Computed values

DFT (LDA) predicts that Pd2B in Pnnm (-3.6% biaxial strain in the (100) plane, other dimensions held) has a N(E) within ~0.2 eV of E_F of 0.249 states/eV per atom.
DFT (r2SCAN) predicts that KBa2PO in P4/mmm has a CBM effective mass of 0.25 m₀.
hybrid DFT (HSE06) gives WGe5C6 in C222 (at 12 GPa) a volume of 11.6 Å³/atom.
r2SCAN-L predicts that MgY2HfO6 in R-3 has a hole effective mass (harmonic mean over directions) of 1.321 m₀.
rev-vdW-DF2 gives Mg4LiAg2 in R-3m a N(E) within ~0.2 eV of E_F of 0.384 states/eV per atom.
hybrid DFT (HSE06) gives TaW2Mo in Immm (at 8 GPa) a calculated bandgap energy of 0.00 eV.
HISS predicts that MgCd5S2Te4 in P3m1 (at 6 GPa) has a calculated bandgap energy of 1.48 eV.
PET-MAD-S 1.6 (machine-learned potential) predicts that LiRhF4 in Cmmm (-1.2% uniaxial strain along [010]) has a strain energy per atom of 0.237 meV per atom and a σ (uniaxial, tension positive) of -0.602 GPa.
DFT (r2SCAN) gives HfSn2 in I4/mcm a N(E) within ~0.4 eV of E_F of 0.476 states/eV per atom.
r2SCAN+D3(BJ) gives ordered CdS0.25Se0.75 in P3m1 a calculated direct band gap of 1.172 eV.
PET-OMat-S (machine-learned potential) predicts that ZrTi2B6 in R-3m (on the lattice of Ti2GaB6) (remark: without LO-TO splitting) has a highest phonon wavenumber at q = 0 (without LO–TO splitting) of 938 cm⁻¹.
DFT (r2SCAN) predicts that In3Al3P5As in P3m1 has a hole effective mass (harmonic mean over directions) of 0.307 m₀.
hybrid DFT (HSE06) gives MgZn4Se5 in I-4m2 (-4.5% biaxial strain in the (001) plane) a calculated bandgap energy of 2.62 eV.
DFT (PBEsol) predicts that Na4AuBr3 in Cmmm has a calculated direct band gap of 2.407 eV.
SevenNet-l3i5 (machine-learned potential) gives Ni5AlAs in P4/mmm a second-order elastic constant C44 of 80.03 GPa, a Poisson's ratio (Voigt–Reuss–Hill average) of 0.360, an aggregate compressional wave velocity V_P of 5.794 km/s, a transverse elastic wave velocity in the polycrystal of 2.706 km/s and a θ_D from elastic constants of 392.8 K.
DFT (PBEsol) predicts that Ra2HgSeO6 in Fm-3m has a N(E) within ~0.2 eV of E_F of 0.664 states/eV per atom, a shear modulus (VRH average) of 22.93 GPa, a Young's modulus E in the Hill approximation of 64.37 GPa, a second-order elastic constant C11 of 119.7 GPa, a second-order elastic constant C12 of 107.4 GPa and a second-order elastic constant C44 of 50.74 GPa.
DFT (PBEsol) gives CsLiNiF6 in P312 a shear modulus (VRH average) of 11.98 GPa, a Young's modulus E in the Hill approximation of 31.28 GPa, a second-order elastic constant C11 of 41.88 GPa, a second-order elastic constant C12 of 17.42 GPa and a second-order elastic constant C13 of 17.73 GPa.
PET-OMat-S (machine-learned potential) predicts that MgCd2CuO4 in R3m has a volume of 14.4 Å³/atom.
MACE-MPA-0 (machine-learned potential) predicts that Cu4Zn2Al in I4/mmm (remark: without LO-TO splitting) has a highest phonon wavenumber at q = 0 (without LO–TO splitting) of 316 cm⁻¹.
r2SCAN+rVV10 gives LiZrAsO5 in C2/c a volume of 13.3 Å³/atom.
PET-OMat-S (machine-learned potential) predicts that ZrNbMo4 in P-3m1 has a shear modulus (VRH average) of 62.29 GPa, a Young's modulus E in the Hill approximation of 169.1 GPa, a second-order elastic constant C11 of 282.4 GPa, a second-order elastic constant C12 of 155.8 GPa, a second-order elastic constant C13 of 167.9 GPa and a second-order elastic constant C33 of 233.2 GPa.
rev-vdW-DF2 gives Sn2Pb2S2TeSe in Pm a hole effective mass (harmonic mean over directions) of 0.304 m₀.
vdW-DF2 gives ordered Ga0.2In0.8As0.6Sb0.4 in R3m a calculated bandgap energy of 0.00 eV.
DFT (PBEsol) predicts that Li3Te in Pm-3m has a calculated density of 3.476 g/cm^3, an average nearest-neighbour interatomic distance of 2.927 Å, a cell length a of 4.139 Å and an average of the 12 shortest interatomic distances from the Li site of 2.927 Å.